First-principles data

compound	space group	theory	ΔE_mix vs. I4/mmm RbClF and I4/mmm KClF [meV per atom]
K3RbCl4F4	Amm2, no. 38	r2SCAN+rVV10	5.343
RbKCl2F2	Cmcm	MS0	6.011